First-principles data

With DD-PBE0 on HSE06 geometries, we obtain for the V_Al–V_N pair in AlN (charge +3, spin 3/2, about Cs symmetry, nucleus: Al with 4 N at 1.87 to 1.88 Å, 1.88 Å from the atom with the most spin) (remark: a state with opposed spins is lower; the ground state is unsure; the isotropic part lacks core polarization) an isotropic ²⁷Al hyperfine coupling a of -10.4 MHz and an axial ²⁷Al hyperfine coupling b (A∥ = a + 2b) of 0.43 MHz.
With HSE06, we obtain for the point defect Fe_Al in alpha-Al2O3 (charge +2, spin 3/2, about C3 symmetry, nucleus: Al with 6 O at 1.85 to 1.95 Å, 3.3 Å from the atom with the most spin, mean of 3 alike) (remark: the isotropic part lacks core polarization) an isotropic ²⁷Al hyperfine coupling a of 0.61 MHz and an axial ²⁷Al hyperfine coupling b (A∥ = a + 2b) of 0.72 MHz.